Al1 Cu1 Sr1 Te3 in #11 by HSE06 => theoretical least direct gap 0.98 eV, theoretical band gap with spin-orbit coupling 0.82 eV, theoretical least direct gap with spin-orbit coupling 0.92 eV
Na3 S6 V2 Zr1 in #12 by r²SCAN => theoretical least direct gap 0.48 eV
Cl6 K1 Na1 Pb1 in #163 by r²SCAN+rVV10 => theoretical least direct gap 2.19 eV, theoretical band gap with spin-orbit coupling 2.19 eV
Ag3Fe(CN)6 in P-31m by HSE06 => theoretical least direct gap 2.43 eV